[HSE06] wurtzite GaN [P6₃mc], interstitial Au (Auᵢ), charge 0, spin 1/2, about C1 symmetry, nucleus: Ga with 2 N at 1.90 to 1.91 Å, 1 Au at 2.29 Å and 3 Ga at 2.50 to 2.72 Å, part of the defect and with the most spin: nuclear quadrupole coupling constant (NQCC) of gallium-69 = -41.7 MHz, nuclear quadrupole coupling asymmetry η = 0.70, net spin within the atom's Voronoi cell = 0.384 electrons, local s-channel spin population (PAW-sphere projection) = 0.149 electrons, site-projected net spin of p character (PAW sphere) = 0.146 electrons, Nd↑ − Nd↓ in the atom's PAW sphere = 0.011 electrons